Computed values

| crystal | symmetry | case | functional | theoretical E_gap [eV] |
|---|---|---|---|---|
| LaCu4Pd | #216 | - | DFT (LDA) | 0.00 |
| Cd2HgSeTe2 | C2 | - | DFT (r2SCAN) | 0.73 |
| Ti2Sn | #194 | - | PBEsol+SOC | 0.00 |
| Ni5SiAs | P4/mmm | +1% uniaxial strain along [001] | HSE03 | 0.00 |
| CaZnIn | C2/m | - | hybrid DFT (HSE06) | 0.00 |
| Au2ZrAl | #123 | - | hybrid DFT (HSE06) | 0.00 |
| ordered Zn0.5Cd0.5Ga2O4 | #216 | - | LMBJ | 4.28 |
| Mg4IrPdIn2 | P-6m2 | - | hybrid DFT (HSE06) | 0.00 |